pristine NiAl (110) facet, surface Ni atom (bonded to 6 Al and 4 Ni, and to 2 C of the adsorbate; 0.1 Å above the adsorbate-free surface's top heavy atom; one of 2 alike) beside intact adsorbed CpH, adsorbate coverage of 1.08 per nm²
functional: RPBE ΔSCF on r2SCAN+rVV10 geometries
remark: its lab check passed, but had no case like this
binding energy Eb of the nickel 2p3/2 level with respect to the Fermi energy after calibration to one experimental line: 853.00 eV
binding energy offset of the nickel 2p3/2 photoemission peak from the substrate's own peak: 0.13 eV

bare NiSi(010), in the setting Pnma, whose b is the shortest axis, surface Ni atom (bonded to 6 Si; 2.0 Å below the surface's top heavy atom; one of 4 alike)
functional: r2SCAN ΔSCF on r2SCAN+rVV10 geometries
remark: its lab check passed, but had no case like this; the thin slab distorts; the surface is metastable, as it has a lower form; its calibration, in a metal, may not carry over
binding energy Eb of the nickel 2p3/2 level with respect to the Fermi energy after calibration to one experimental line: 853.55 eV